Computed values

Calculations on the band of the bend of SiH bonded to Ge and two Si (2 modes per cell) at the reacting site after the step Si2H6(g) → Si2H5* + H* (at the two atoms of one dimer (bare Si and bare Ge)) on otherwise hydrogen-saturated 2×1 silicon (001) surface (supercell cross-section 2.4 nm²) with r²SCAN+rVV10 (remark: not checked against measurements; this method's intensities are noisy on Si and Ge, and weak ones by twofold or more; the product may have lower forms) yield an infrared band strength per cell for out-of-plane polarisation of 0.5 km/mol. With rev-vdW-DF2, we obtain for the band of the C-O stretch of CO bonded to Mo (the higher in wavenumber of 2 such; one mode per cell) at the reacting site after the step Mo(CO)6 → Mo(CO)5* + CO on Q³ α-cristobalite SiO2(101) surface (4.9 SiOH nm⁻²) (supercell cross-section 1.6 nm²) (remark: not checked against measurements; the product may have lower forms) an infrared band strength per cell for out-of-plane polarisation of 54 km/mol.